SOGGA run on Hg4ZnSe2Te3 in Imm2 finished: formation energy = -0.19 eV/atom
PBEsol run on K2Li2TiSe4 in C222 finished: formation energy = -1.25 eV/atom
SevenNet-0 (machine-learned potential) run on Ca2Ge3O8 in C2/m finished: formation energy = -2.21 eV/atom
r2SCAN run on CdZn4S4Te in R3m finished: formation energy = -0.82 eV/atom
optB86b-vdW run on Ta3Fe3Ni3Al2Ga in Imm2 (remark: doubtful: it includes the strain energy of another functional's geometry) finished: formation energy = -0.36 eV/atom
MACE-MPA-0 (machine-learned potential) run on Ta2Ti2GeSi in P4mm finished: formation energy = -0.52 eV/atom
r2SCAN run on Ba2AuP in Fm-3m finished: formation energy = -1.06 eV/atom
optB86b-vdW run on Sn5PbAs6 in Cm (remark: doubtful: it includes the strain energy of another functional's geometry) finished: formation energy = 0.00 eV/atom
PBEsol run on La2Au in Immm finished: formation energy = -0.36 eV/atom
PET-OMat-S (machine-learned potential) run on IrSiGe in Pmn2_1 finished: formation energy = -0.34 eV/atom
rVV10 run on Hf2SnS4Se2 in Cm finished: formation energy = -1.13 eV/atom
PET-OMAD-S (machine-learned potential) run on MgHfCu2Ga2 in P-3m1 finished: formation energy = -0.33 eV/atom